Simulation summary

Task: estimate the rev-vdW-DF2 with spin-orbit coupling result for an antiparallel bilayer of MoSe2 on WSe2 in AbA CbC stacking (sites lettered from the bottom, anions in capitals, strained to a common lattice, doped by two symmetric gates, carriers at 300 K, atoms held fixed) (remark: not checked against measurements).
Answer: electronic free energy relative to AbA BaB stacking with 3×10¹³ electrons per cm² 26.28 meV per unit cell